WSiGe (Cmmm, orthorhombic), 1 + 1 superlattice by DFT (PBE) -> N(E) within ~0.4 eV of E_F 0.215 states/eV per atom, modulus of rigidity (Hill average) 159.3 GPa, polycrystalline Young's modulus (Hill) 374.2 GPa, ν (Hill average) 0.174, polycrystalline P-wave velocity 6.116 km s⁻¹, speed of sound (shear waves, polycrystal) 3.841 km s⁻¹
Sb₂Se₂Te, 2D sheet, two layers, turned 180°, Se over Se by DFT (LDA) (remark: doubtful) -> electron affinity χ 4.46 eV
L12 Ni₃Fe by DFT (PBE) -> formation energy from the elements -0.09 eV per atom
SnGeSeS (Pm, monoclinic) by DFT (LDA) -> conduction-band effective mass 0.31 m_0
SnSe₂ (tin(IV) selenide), 2D sheet, two layers, parallel, Se over Sn by DFT (LDA) -> computed bandgap 0.32 eV
GeC, sheet, two layers, turned 180°, C over C by rev-vdW-DF2 -> ionization potential 4.84 eV
CdI2, sheet, two layers, turned 180°, I over I by DFT (PBE) -> electron affinity χ 3.93 eV
zinc-blende gallium(III) phosphide by GFN1-xTB (tight binding) -> empirically estimated Vickers hardness 5.958 GPa, polycrystalline P-wave velocity 5.717 km s⁻¹, speed of sound (shear waves, polycrystal) 3.261 km s⁻¹, Debye temperature derived from elastic moduli 382.0 K; vs experiment: Knoop hardness 9.5 GPa, longitudinal speed of sound 6.33 km/s, transverse speed of sound 3.75 km/s, Debye temperature 445 K (zincblende)